Calculations on an extra Li atom in amorphous Ti38B25N37 (relaxed from the largest voids, mean over sites) with RPBE on r2SCAN geometries (remark: not checked against measurements; a learned potential made the glass) yield a solution energy (against bulk Li) of -0.69 eV.
Calculations on Zr (single atom) / free-standing pristine 1L 1T-HfSe2 (at the first-order saddle point of the penetration path) with r2SCAN+rVV10 yield a distance from the sheet's mid-plane of 0.97 Å, a Bader charge of Zr of 1.49 e, a shortest Zr-Se distance of 2.52 Å, a shortest Zr-Hf distance of 2.91 Å and a deformation energy of the sheet of 5.11 eV.
With HISS, we obtain for self-trapped holes (a peroxide at charge +2) in amorphous InGaZnO4 (cooled at 3 K/ps) (on atoms within a few Å of an O site at the top of the valence band, originally bonded to Ga at 1.86 Å, Zn at 2.01 Å, Ga at 2.08 Å, Zn at 2.16 Å) (remark: a learned potential made the glass; not checked against measurements, and a related check on crystals missed; a single hole may be bound too weakly; one site in one model; includes a lasting rearrangement of the glass) an effective correlation energy U of -0.87 eV.
With HSE06, we obtain for the F-Cl pair (FO–ClO) in corundum (Al2O3) (charge -1, spin 1/2, about C1 symmetry, nucleus: Al with 5 O at 1.83 to 2.14 Å, 2.48 Å from the atom with the most spin) (remark: this charge is never the stable one; the isotropic part lacks core polarization) an isotropic ²⁷Al hyperfine coupling a of 412 MHz and an axial ²⁷Al hyperfine coupling b (A∥ = a + 2b) of 16.8 MHz.
Calculations on gaseous Nb(NH2) (name: amidoniobium) with binary-encounter-Bethe (BEB) theory on G0W0 levels//ωB97X-D3(BJ) (remark: not checked against measurements) yield a peak total electron-impact ionization cross section of 10.9 Å² and an electron energy at the peak of the ionization cross section of 58 eV.
Calculations on an O atom (bonded to 2 In and 1 Ga; 3.28 Å from the defect) at an O vacancy (charge +2; the missing O was bonded to 2 In and 2 Ga; nearest metals Ga at 2.4 Å, In at 2.5 Å, Ga at 2.6 Å, In at 2.9 Å and In at 3.6 Å) in amorphous In-Ga-Zn oxide (In:Ga:Zn = 2:3:1) with LAK on r2SCAN geometries (remark: such values missed their lab check; a learned potential made the glass) yield a quadrupole coupling C_Q of ¹⁷O of 5.02 MHz.
With PW6B95-D3(BJ)//ωB97X-D3(BJ), we obtain for the gas-phase abstraction Si(CH3)3(N(CH3)2) + Cl → Si(CH2)(CH3)2(N(CH3)2) + HCl (remark: the same calculation in ωB97M-V missed its lab check on activation energies; the saddle lies below the separated products) an activation enthalpy at 298 K (from separated reactants, doublet path) of -34.8 kJ/mol.
Calculations on a freestanding (110)-oriented film of GeO2 in the α-PbO2 structure (Pbcn, 2 cation layers thick) (Miller indices referred to a 4.3 × 5.3 × 4.8 Å cell, clean surface) with one-shot HSE06 on r2SCAN+rVV10 orbitals and geometries (remark: not checked against measurements) yield a surface energy (mean of both faces) of 1.16 J/m², an energy relative to the bulk rutile (P42/mnm) phase of 704.4 meV per cation and an energy of the crystal that it was cut from relative to the bulk rutile (P42/mnm) phase of 115 meV per cation.
Calculations on diamond(100)-(2×1), with one H on each dimer atom, after replacing 4.0 H per nm² by Cl (in-plane supercell area: 1.01 nm2) with rev-vdW-DF2//r2SCAN+rVV10 (remark: r2SCAN+rVV10 missed its lab check on level shifts) yield a shift of the vacuum level from the unmodified surface (against the potential deep in the slab) of 1.35 eV.
Calculations on one impact of a neutral 25 eV Ar atom on α-quartz SiO2(0001) with 9.7 geminal silanols per nm², Cl-substituted at 6.3 OH sites per nm² (incident normal to the surface, aimed at a point 0.1 Å from the highest Si atom, on a line 1.97 Å from Cl 2.7 Å above the top and 1.32 Å from H 1.7 Å above the top, slab at 0 K, depths below the host's highest atom, with negative values above it) with r2SCAN molecular dynamics (remark: the total energy wasn't well conserved; one trajectory, not a mean) yield a gain in potential energy (at 37.8 fs) of 1.40 eV, a gain in potential energy (at 44.2 fs) of 5.32 eV, a gain in potential energy (at 51.1 fs) of 11.56 eV, a gain in potential energy (at 89.9 fs) of 12.33 eV, a gain in potential energy (at 211.4 fs) of 10.62 eV and a gain in potential energy (at 290.9 fs) of 8.38 eV.
With RPBE//r2SCAN+rVV10, we obtain for the removal of one surface atom as MgF2(g) on fluorinated MgO(111) with 13.1 bridging F per nm² and 1.1 adsorbed HF per nm² (in-plane supercell area: 0.92 nm2) (remark: not checked against measurements; an upper bound) a removal energy (at the easiest site found, with any ligands taken from the surface) of 4.02 eV.
Calculations on Al(N(CH3)2)3 adsorbed on Al/Ni-terminated NiAl(110) precovered with 3.0 (Cp) per nm² (periodic surface cell of 1.64 square nanometres) with r2SCAN+rVV10//rev-vdW-DF2 (remark: the same calculation in rev-vdW-DF2 missed its lab check on clean surfaces) yield an adsorption energy (negative if bound) of -0.90 eV.